{"formula": "Bi3 O7 Te1", "sg": "C2221, #20", "xc": "r2SCAN meta-GGA", "remark": "has imaginary modes", "most negative vibrational frequency of the lattice [cm-1]": -643}
{"formula": "InSbS2", "sg": "R-3m", "xc": "r²SCAN+rVV10", "remark": "has imaginary modes", "most negative vibrational frequency of the lattice [cm-1]": -69, "max. phonon frequency [cm-1]": 338}
{"formula": "Ag3 F3 O3 W1", "sg": "R3, #146", "xc": "r2SCAN meta-GGA", "remark": "has imaginary modes", "most negative vibrational frequency of the lattice [cm-1]": -23, "max. phonon frequency [cm-1]": 895, "zone-center wavenumber ν_LO of the highest longitudinal mode [cm-1]": 894}
{"formula": "magnesium vanadium fluoride (MgVF5)", "sg": "C2/c, #15", "xc": "r²SCAN+U", "remark": "has imaginary modes", "most negative vibrational frequency of the lattice [cm-1]": -73, "max. phonon frequency [cm-1]": 741, "zone-center wavenumber ν_LO of the highest longitudinal mode [cm-1]": 741}
{"formula": "barium vanadium oxide (Ba3V2O7)", "sg": "I4/mmm, #139", "xc": "r²SCAN+U", "remark": "has imaginary modes", "most negative vibrational frequency of the lattice [cm-1]": -96, "max. phonon frequency [cm-1]": 706, "zone-center wavenumber ν_LO of the highest longitudinal mode [cm-1]": 657}
{"formula": "calcium chromium fluoride (CaCr2F10)", "sg": "C2, #5", "xc": "r²SCAN+U", "remark": "has imaginary modes", "most negative vibrational frequency of the lattice [cm-1]": -43, "max. phonon frequency [cm-1]": 787, "zone-center wavenumber ν_LO of the highest longitudinal mode [cm-1]": 787}
{"formula": "BaHoCo4O7", "sg": "Cmc21", "xc": "r²SCAN+U", "remark": "has imaginary modes", "most negative vibrational frequency of the lattice [cm-1]": -48, "max. phonon frequency [cm-1]": 662, "zone-center wavenumber ν_LO of the highest longitudinal mode [cm-1]": 655}
{"formula": "Bi1 O6 Sr1 Te1", "sg": "P-31c, #163", "xc": "r2SCAN meta-GGA", "remark": "has imaginary modes", "most negative vibrational frequency of the lattice [cm-1]": -75}